r²SCAN+rVV10 run on C18H28Br2 (P-1) finished: second-order elastic constant C44 = 5.2 GPa, second-order elastic constant C55 = 8.8 GPa, second-order elastic constant C66 = 9.4 GPa, second-order elastic constant C14 = 1.2 GPa, second-order elastic constant C15 = 4.4 GPa, second-order elastic constant C16 = 7.2 GPa
DFT-r2SCAN run on RhCaSi2 (Cmcm) (remark: elastically unstable) finished: second-order elastic constant C44 = 53.6 GPa, second-order elastic constant C55 = 31.2 GPa, second-order elastic constant C66 = -4.6 GPa
DFT-r2SCAN run on Gd3Pd2 (P21/c) finished: second-order elastic constant C46 = 0.4 GPa
r²SCAN+rVV10 run on AlScSe3 (Ama2) (remark: elastically unstable) finished: second-order elastic constant C44 = -5.6 GPa, second-order elastic constant C55 = 29.9 GPa, second-order elastic constant C66 = 13.1 GPa
r²SCAN+rVV10 run on NbHfTe4 (P-3m1) finished: second-order elastic constant C11 = 85.8 GPa, second-order elastic constant C12 = 13.5 GPa, second-order elastic constant C13 = 12.7 GPa, second-order elastic constant C33 = 37.9 GPa, second-order elastic constant C44 = 16.4 GPa, second-order elastic constant C14 = -5.8 GPa
r²SCAN+U run on Ni5P4O16 (P-1) finished: second-order elastic constant C44 = 45.4 GPa, second-order elastic constant C55 = 50.2 GPa, second-order elastic constant C66 = 43.6 GPa, second-order elastic constant C14 = 17.7 GPa, second-order elastic constant C15 = -15.3 GPa, second-order elastic constant C16 = -8.7 GPa
DFT-r2SCAN run on KNH2SO3 (Pbcm) finished: second-order elastic constant C11 = 42.1 GPa, second-order elastic constant C12 = 12.0 GPa, second-order elastic constant C13 = 20.6 GPa, second-order elastic constant C22 = 46.8 GPa, second-order elastic constant C23 = 13.4 GPa, second-order elastic constant C33 = 50.5 GPa
DFT-r2SCAN run on NbB2 (I4_1/amd) finished: second-order elastic constant C11 = 530 GPa, second-order elastic constant C12 = 191 GPa, second-order elastic constant C13 = 159 GPa, second-order elastic constant C33 = 631 GPa, second-order elastic constant C44 = 216 GPa, second-order elastic constant C66 = 241 GPa